{"formula": "Ta₃NbAs₂P₂", "sg": "Cm, no. 8", "xc": "PET-MAD-S 1.6 (machine-learned potential)", "K_0 [GPa]": 167}
{"formula": "Ta2Pd", "sg": "Fmmm", "xc": "DFT (PBEsol)", "K_0 [GPa]": 219}
{"formula": "MgZn₂SSe₂", "sg": "Cm, no. 8", "xc": "DFT (r2SCAN)", "K_0 [GPa]": 63}
{"formula": "NbPtNi₄", "sg": "F4̄3m, no. 216", "xc": "SevenNet-0 (machine-learned potential)", "K_0 [GPa]": 216}
{"formula": "Mg₂ScCu", "sg": "P4mm, no. 99", "xc": "hybrid DFT (HSE06)", "K_0 [GPa]": 52}
{"formula": "NbW₃", "sg": "Fm3̄m, no. 225", "xc": "PET-OMAD-S (machine-learned potential)", "K_0 [GPa]": 258}
{"formula": "ordered MgS₀.₂Te₀.₈", "sg": "Imm2, no. 44", "xc": "PET-MAD-S 1.6 (machine-learned potential)", "K_0 [GPa]": 38}
{"formula": "AuCoS2", "sg": "R-3m", "xc": "SevenNet-0 (machine-learned potential)", "K_0 [GPa]": 102}
{"formula": "KAuCdS2", "sg": "P2/c", "xc": "DFT (PBEsol)", "K_0 [GPa]": 24}
{"formula": "GaAlB2N4", "sg": "P3m1", "xc": "MACE-MPA-0 (machine-learned potential)", "K_0 [GPa]": 246}
{"formula": "Cr2Pd6Ni", "sg": "Fmmm", "xc": "DFT (PBEsol)", "remark": "not the ground state", "K_0 [GPa]": 193}
{"formula": "Sc4CS3", "sg": "Cmmm", "xc": "hybrid DFT (HSE06)", "K_0 [GPa]": 117}
{"formula": "Sr₄Mg₂Bi₃P", "sg": "Cm, no. 8", "xc": "DFT (r2SCAN)", "K_0 [GPa]": 35}
{"formula": "Hf₆Sn₂Ge", "sg": "P6̄2m, no. 189", "xc": "SevenNet-0 (machine-learned potential)", "K_0 [GPa]": 113}
{"formula": "Ti2Cu3Al", "sg": "P63/mmc", "xc": "DFT (PBEsol)", "K_0 [GPa]": 143}
{"formula": "La₂Lu₂Te₂SeS", "sg": "P2/m, no. 10", "xc": "PET-OMAD-S (machine-learned potential)", "K_0 [GPa]": 60}
{"formula": "ZrTi₅NbBi", "sg": "Amm2, no. 38", "xc": "DFT (r2SCAN)", "K_0 [GPa]": 110}
{"formula": "SrV₃O₈", "sg": "C2/m, no. 12", "xc": "SevenNet-l3i5 (machine-learned potential)", "K_0 [GPa]": 52}
{"formula": "Ta₃SiGe₅", "sg": "C2, no. 5", "xc": "DFT (PBEsol)", "K_0 [GPa]": 171}
{"formula": "Ca₃Y₃AsP₂S₃", "sg": "Cm, no. 8", "xc": "DFT (r2SCAN)", "K_0 [GPa]": 69}
{"formula": "Hf₂VCN₂", "sg": "P3m1, no. 156", "xc": "DFT (PBEsol)", "K_0 [GPa]": 268}
{"formula": "Nb₃CrAl₂C₂", "sg": "P3m1, no. 156", "xc": "DFT (r2SCAN)", "K_0 [GPa]": 186}
{"formula": "Ca₃PdZn₈", "sg": "C2/m, no. 12", "xc": "MACE-MPA-0 (machine-learned potential)", "K_0 [GPa]": 54}
{"formula": "Ba2ZnSn", "sg": "Fm-3m", "xc": "DFT (PBEsol)", "K_0 [GPa]": 28}
{"formula": "Ni₃CuSn₃", "sg": "Cm, no. 8", "xc": "MACE-MPA-0 (machine-learned potential)", "K_0 [GPa]": 95}
{"formula": "ordered Mg₀.₂Zn₀.₈O", "sg": "Immm, no. 71", "xc": "DFT (PBEsol)", "K_0 [GPa]": 181}
{"formula": "Ag₂Ga₂TeSe₃", "sg": "P1, no. 1", "xc": "PET-OMat-S (machine-learned potential)", "K_0 [GPa]": 28}
{"formula": "CaMg₂ZnN", "sg": "P4/mmm, no. 123", "xc": "DFT (PBEsol)", "K_0 [GPa]": 64}
{"formula": "MnCo₂Ge", "sg": "I4/mmm, no. 139", "xc": "DFT (r2SCAN)", "K_0 [GPa]": 211}
{"formula": "Ni2Al2Se5", "sg": "P-3m1", "xc": "rVV10", "remark": "not the ground state; doubtful", "K_0 [GPa]": 45}
{"formula": "Mn₂TiS₄", "sg": "C2/m, no. 12", "xc": "DFT (PBEsol)", "K_0 [GPa]": 82}
{"formula": "CdSn2O2Br2", "sg": "C2/m", "xc": "DFT (LDA)", "K_0 [GPa]": 32}